We ran WC on TiVO4 (I-4m2) (started as F222) (remark: doubtful: it includes the strain energy of another functional's geometry) and found that its relative energy E_rel (reference: I-4m2 structure) is -0.01 meV per atom.
When PbSi (P6_3mc) is calculated with DFT-PBE, the relative energy E_rel (reference: I-4m2 structure) is -95.62 meV per atom.
When wurtzite GeSi is calculated with DFT-r2SCAN (remark: doubtful: it includes the strain energy of another functional's geometry), the relative energy E_rel (reference: I-4m2 structure) is -404.7 meV per atom.
When GeSb2Se4 (R3m) is calculated with PET-OMAD-S (machine-learned potential) (remark: doubtful: it includes the strain energy of another functional's geometry), the relative energy E_rel (reference: I-4m2 structure) is -72.81 meV per atom.